cryolite-type Na3CuF6 was studied in r2SCAN+U, where its volume equals 11.9 Å³ per atom.